Compound	Space group	System	lab value	Functional	Remark	Static dielectric constant
cubic TiSrO$_{3}$	Pm$\bar{3}$m	at p = 4 GPa	TiSrO3 (perovskite, Pm-3m) at ambient pressure: static permittivity 300 (298 K)	DFT-PBEsol	doubtful	551.8
ZrTiCo2Sb2	P-4m2	-	-	DFT (r2SCAN)	doubtful	28.7
ordered Sn$_{0.5}$Si$_{0.5}$O$_{2}$	Cmmm	-1% equibiaxial strain in (001)	-	DFT (r2SCAN)	-	12.6
ZrSiO4	P2	-	ZrSiO4 (phase not stated): static permittivity 12 (293 K)	DFT (r2SCAN)	-	6.4
wurtzite LiI	-	+1.2% equibiaxial strain in (0001)	unstrained LiI (Fm-3m): static permittivity 16.85	DFT-PBE	-	5.3
cubic GaN	-	-	static permittivity 9.3 (zincblende)	PBE+D3(BJ)-ATM	-	10.7
ordered Mg$_{0.5}$Zn$_{0.5}$O	R$\bar{3}$m	-2.25% axial strain along [0001] at fixed cross-section	-	DFT-PBEsol	-	14.7
ordered CdI$_{1.5}$Cl$_{0.5}$	R$\bar{3}$m	-0.8% equibiaxial strain in (0001)	-	PBE+D3(BJ)	-	9.4
frankdicksonite (BaF$_{2}$)	-	-	static permittivity 7.33 (fluorite, single crystal, at 1 MHz)	DFT (r2SCAN)	-	7.7
Na$_{6}$S$_{5}$O	P31m	-	-	DFT (r2SCAN)	-	8.0
ordered MgS$_{0.5}$Se$_{0.5}$	P3m1	-	-	DFT-PBEsol	-	7.1
t-ZrO$_{2}$	-	-1% [100] uniaxial strain	unstrained ZrO2 (tetragonal, P42/nmc): static permittivity 26 (ceramic, 298 K, at 100 kHz)	DFT-PBEsol	-	50.8